| Formula | Case | Theory | Remark | Direction-averaged optical permittivity |
|---|---|---|---|---|
| tetragonal (P42/nmc) HfO2 with Cd on 6.25% of the cation sites and compensating vacancies on 3.12% of the O sites | stress-free, one quasi-random Hf30Cd2O62 cell | DFT (r2SCAN) | not checked against measurements; the tetragonal cell is distorted, and is tetragonal only on average | 4.67 |
| Pca2₁ ZrO2 with 3.12% Mn on cation sites, compensated by vacancies on 1.56% of O sites | stress-free, one quasi-random Zr31MnO63 cell | DFT (LDA) | not checked against measurements | 5.53 |
| P21/c monoclinic phase of ZrO2 with Sc dopants on 12.5% of cation sites and Ta co-dopants on 12.5% | stress-free, one quasi-random Zr24Sc4Ta4O64 cell | DFT (LDA) | not checked against measurements | 5.37 |
| tetragonal (P42/nmc) ZrO2 with Ca on 3.12% of the cation sites and compensating vacancies on 1.56% of the O sites | clamped to the polar phase's (111) plane at +1% biaxial strain, in its own lowest orientation, one quasi-random Zr31CaO63 cell | DFT-PBEsol | not checked against measurements | 5.48 |
| tetragonal (P42/nmc) ZrO2 with Ca on 9.38% of the cation sites and compensating vacancies on 4.69% of the O sites | stress-free, one quasi-random Zr29Ca3O61 cell | r2SCAN+rVV10 | not checked against measurements | 4.90 |
| 6.25 cat.% Sc-doped tetragonal HfO2 (P42/nmc) with 1.56% compensating plus 1.56% uncompensated vacancies on the O sites | stress-free, one quasi-random Hf30Sc2O62 cell | hybrid DFT (HSE06) | not checked against measurements; the tetragonal cell is distorted, and is tetragonal only on average | 4.52 |
| polar orthorhombic (Pca21) ZrO2 with Gd on 3.12% of the cation sites, Sc on 3.12% of the cation sites and compensating vacancies on 1.56% of the O sites | stress-free, one quasi-random Zr30GdScO63 cell | DFT-PBEsol | not checked against measurements | 5.44 |
| tetragonal (P42/nmc) Hf0.5Zr0.5O2 with Al on 12.5% of the cation sites and Ta on 12.5% of the cation sites | stress-free, one quasi-random Hf12Zr12Al4Ta4O64 cell | DFT-PBEsol | not checked against measurements; the tetragonal cell is distorted, and is tetragonal only on average | 5.16 |
| tetragonal (P42/nmc) phase of HfO2 doped with Al on 12.5% of cation sites, with 3.12% of the O sites vacant for charge compensation | clamped to the polar phase's (001) plane at 0% biaxial strain, in its own lowest orientation, one quasi-random Hf28Al4O62 cell | DFT (r2SCAN) | not checked against measurements; the tetragonal cell is distorted, and is tetragonal only on average | 4.44 |
| monoclinic Hf0.5Zr0.5O2, space group P21/c, with Si substituted on 9.38% of the cation sublattice | stress-free, one quasi-random Zr15Hf14Si3O64 cell | DFT-PBEsol | not checked against measurements; the monoclinic phase is strongly distorted | 4.99 |
| tetragonal (P42/nmc) HfO2 doped with 18.8 at.% Ti (cation basis) | stress-free, one quasi-random Hf26Ti6O64 cell | hybrid DFT (HSE06) | not checked against measurements; the tetragonal cell is distorted, and is tetragonal only on average; the cell is held, and may deform if free | 4.56 |
| aluminum- and yttrium-doped Pca2_1 ZrO2 with the two dopants on 3.12% and 3.12% of the cation sites respectively and 1.56% of the O sites vacant for charge compensation | stress-free, one quasi-random Zr30AlYO63 cell | DFT (r2SCAN) | not checked against measurements | 4.90 |
| t-phase ZrO2 (space group P42/nmc) with 3.12 cation% Gd and 3.12 cation% Ta | stress-free, one quasi-random Zr30GdTaO64 cell | r2SCAN+rVV10 | not checked against measurements | 5.09 |
| tetragonal (P42/nmc) phase of Hf0.5Zr0.5O2 doped with Ga on 6.25% of cation sites, with 1.56% of the O sites vacant for charge compensation | clamped to the polar phase's (001) plane at +1% biaxial strain, in its own lowest orientation, one quasi-random Hf15Zr15Ga2O63 cell | DFT (LDA) | not checked against measurements; the tetragonal cell is distorted, and is tetragonal only on average | 5.24 |
| tetragonal ZrO2 in P42/nmc with Y at 6.25% and Sc at 6.25% of the cation sites and O vacancies at 3.12% of the O sites for charge neutrality | stress-free, one quasi-random Zr28Y2Sc2O62 cell | r2SCAN+rVV10 | not checked against measurements | 4.99 |
| P21/c monoclinic phase of ZrO2 with Sc dopants at 18.8% of cation sites and charge-neutralizing O vacancies at 4.69% of sites | stress-free, one quasi-random Zr26Sc6O61 cell | DFT (r2SCAN) | not checked against measurements | 4.67 |
| polar orthorhombic (Pca21) ZrO2 with Y on 12.5% of the cation sites, Ge on 6.25% of the cation sites and compensating vacancies on 3.12% of the O sites | stress-free, one quasi-random Zr26Y4Ge2O62 cell | r2SCAN+rVV10 | not checked against measurements; the polar phase is strongly distorted | 4.80 |
| polar orthorhombic ZrO2 (space group Pca2₁) | stress-free | DFT-PBEsol | not checked against measurements | 5.52 |
| ZrO2 with niobium on 12.5% of its cation sites and charge-compensating vacancies on 3.12% of its cation sites, in the polar orthorhombic Pca2_1 phase | stress-free, one quasi-random Zr27Nb4O64 cell | r2SCAN+rVV10 | not checked against measurements | 5.18 |
| tetragonal (P42/nmc) Hf0.5Zr0.5O2 doped with 6.25 at.% Ti (cation basis) | stress-free, one quasi-random Hf15Zr15Ti2O64 cell | DFT-PBEsol | not checked against measurements; the cell is held, and may deform if free | 5.44 |
| Pca2₁ Hf0.5Zr0.5O2 with 18.8% Sc on cation sites, compensated by vacancies on 4.69% of O sites | stress-free, one quasi-random Hf13Zr13Sc6O61 cell | hybrid DFT (HSE06) | not checked against measurements; the polar phase is strongly distorted; a more distorted form of the stress-free polar phase is lower | 4.43 |
| tetragonal (P42/nmc) HfO2 with Nb on 12.5% of the cation sites and N on 6.25% of the anion sites | stress-free, one quasi-random Hf28Nb4O60N4 cell | DFT (LDA) | not checked against measurements; the tetragonal cell is distorted, and is tetragonal only on average | 5.64 |
| tetragonal P42/nmc phase of ZrO2 with 1.56% of the O sublattice left vacant without charge compensation | clamped to the polar phase's (111) plane at +2% biaxial strain, in its own lowest orientation, Zr32O63 cell | DFT (r2SCAN) | not checked against measurements; the tetragonal cell is distorted, and is tetragonal only on average | 5.18 |
| HfO2:(Sc,Nb) in the polar Pca2₁ phase, on 3.12% and 3.12% of cation sites respectively | stress-free, one quasi-random Hf30ScNbO64 cell | r2SCAN+rVV10 | not checked against measurements | 4.79 |